When the tetragonal RhCuAl4(100) surface (space group #97) (6.0-Å-thick slab) is calculated with DFT (PBEsol), the workfunction is 4.30 eV.
When the rhombohedral Al4P2AsSb(11-20) surface (space group #160) (6.1-Å-thick slab) is calculated with DFT (PBE), the γ_surf is 0.69 J/m².
When a 2D sheet of ScBi2SbTe6 is calculated with WC (remark: doubtful), the valence band maximum below the vacuum level is 4.98 eV.
We ran DFT (PBEsol) on Ta-site Hf (site 3 of 3) in orthorhombic Ta3VO10 (space group #38) (1 of 9 replaced) and found that its total spin moment ms of the cell is 1 Bohr magnetons and its highest spin moment of any atom is 0.196 Bohr magnetons.
When tetragonal HfZrSi2SeS (space group #99) is calculated with r2SCAN+rVV10 (remark: doubtful), the HfZrSi2S2–HfZrSi2Se2 mixing energy (P4mm endmembers as reference) is 9.583 meV/atom.
When monoclinic HfZrSe2Te2 (space group #10) is calculated with r2SCAN+D3(BJ), the cell volume per atom is 28.4 A^3/atom.
When a sheet of Ni2SeTe (space group P4mm) (1 layer) is calculated with PBE+D3(BJ) (remark: doubtful), the workfunction is 4.99 eV.
We ran DFT (PBEsol) on the orthorhombic TiNbO4(100) surface (space group #44) (7.8-Å-thick slab) and found that its workfunction is 3.39 eV.